Q: What does DFT-HSE06 give for α-MnS (Fm-3m)?
A: The calculated band gap is 2.87 eV.

Q: What does r²SCAN+rVV10 give for MgAc2SiN4 (Pnma)?
A: The calculated band gap is 1.15 eV.

Task: estimate the DD-r²SCANH with spin-orbit coupling result for Sr3TeSe2 (P-3m1).
Answer: calculated band gap 2.92 eV

Task: estimate the DFT-HSE06 result for W6TaCsS14 (P-6).
Answer: calculated band gap 2.26 eV

Q: What does an optimally tuned hybrid with spin-orbit coupling give for SiSe2 (P2_1/c)?
A: The calculated band gap is 4.02 eV.
As measured, SiSe2 (phase not stated) has a band gap of 2.4 eV.

Task: estimate the DFT-r2SCAN result for AlAsO4 (I4_1md).
Answer: calculated band gap 1.67 eV

Task: estimate the DFT-HSE06 result for SnSO4 (Pnma).
Answer: calculated band gap 5.25 eV

Task: estimate the G0W0 with spin-orbit coupling result for HgBa3Te3 (P4/nmm).
Answer: calculated band gap 1.80 eV

Task: estimate the DFT-HSE06 result for In4SbP3 (P-43m).
Answer: calculated band gap 0.67 eV

Q: What does vdW-DF-cx give for PdBiTe (P3m1)?
A: The calculated band gap is 0.00 eV.
In the lab, PdBiTe (C2) shows a band gap of 0 eV (a metal, no gap).

Q: What does DFT-HSE06 give for Cs6Rb3Al3H4F14 (Immm)?
A: The calculated band gap is 4.99 eV.

Q: What does DFT-r2SCAN give for W6Ga2KN9 (P-6)?
A: The calculated band gap is 0.00 eV.

Q: What does DFT-HSE06 give for Sc2Ni6O9 (P-31m)?
A: The calculated band gap is 5.04 eV.

Q: What does DFT-HSE06 give for CaN9 (I422)?
A: The calculated band gap is 0.00 eV.

Q: What does DFT-HSE06 give for Cu3VTe3Se (R3m)?
A: The calculated band gap is 1.05 eV.

Task: estimate the DFT-r2SCAN result for Rh7AsP3 (R3m).
Answer: calculated band gap 0.00 eV

Task: estimate the DFT-HSE06 result for SnGa3MgP5 (P1).
Answer: calculated band gap 2.26 eV

Task: estimate the DFT-r2SCAN result for KCu4As2 (R-3m).
Answer: calculated band gap 0.00 eV

Task: estimate the DD-RSH-CAM with spin-orbit coupling result for ZnCa2LiAsTe2 (R3m).
Answer: calculated band gap 1.71 eV

Task: estimate the DFT-r2SCAN result for Zr8Ti15GeO47 (P1).
Answer: calculated band gap 2.37 eV

Q: What does DFT-r2SCAN give for Tc2WSi (Fm-3m)?
A: The calculated band gap is 0.00 eV.

Q: What does r²SCAN+rVV10 give for Ga2Y4O9 (P2_1/c)?
A: The calculated band gap is 4.21 eV.

Task: estimate the r²SCAN+D4 result for V2O5·H2O (P1).
Answer: calculated band gap 1.62 eV

Q: What does DFT-HSE06 give for Ba24Bi15O60(NO4) (R3m)?
A: The calculated band gap is 2.08 eV.

Task: estimate the DD-RSH-CAM result for Ca2Li3PN4 (P2_1/m).
Answer: calculated band gap 4.33 eV

Task: estimate the DFT-HSE06 result for Na2PoO4 (Pbcn).
Answer: calculated band gap 2.30 eV

Q: What does HSEsol give for AlScO3 (R3c)?
A: The calculated band gap is 6.70 eV.

Task: estimate the DFT-HSE06 result for In2Mg13PbAg4Te20 (I-4).
Answer: calculated band gap 0.94 eV

Q: What does DFT-r2SCAN give for Ba4V2O8Te (R-3m)?
A: The calculated band gap is 1.85 eV.

Q: What does DFT-HSE06 give for Ba2K2Te3 (P2_13)?
A: The calculated band gap is 3.36 eV.

Task: estimate the DFT-HSE06 result for AlLaCaGeN4 (I-4).
Answer: calculated band gap 4.13 eV

Task: estimate the DFT-r2SCAN result for TlSe2 (I4/mcm).
Answer: calculated band gap 0.00 eV